{"formula": "RbAuTe", "sg": "Pmma", "xc": "HSE06 + spin-orbit coupling", "undoped conductivity over relaxation time (900 K) [×10¹⁸ per Ω m s]": 0.0013}
{"formula": "CaCuScTe2Se", "sg": "Cmcm", "xc": "r2SCAN + spin-orbit coupling", "remark": "The undoped crystal's own electrons and holes change the coefficient by 10 μV/K or more up to 10¹⁸ per cm³ at 600 K and up to 10¹⁹ at 900 K, and the second set's often at heavier doping and lower temperature too. Those values hang on the gap, and on giving electrons and holes the same relaxation time. r2SCAN usually makes a gap too narrow. HSE06 gives these bands a gap of 0.84 eV", "undoped conductivity over relaxation time (300 K) [×10¹⁸ per Ω m s]": 0.00030, "undoped conductivity over relaxation time (600 K) [×10¹⁸ per Ω m s]": 0.052, "undoped conductivity over relaxation time (900 K) [×10¹⁸ per Ω m s]": 0.39}